crystal; symmetry; system; observed; functional; result
ZnWN2; P63/mmc; -; -; PBEsol; volume 9.8 Å3/atom
cadmium(II) sulfide; R3m; biaxial ε_∥ = +0.75%, (0001) plane; unstrained CdS (wurtzite, P63mc): band gap = 2.42 eV (at Γ); PBEsol; computed minimum direct energy gap 1.072 eV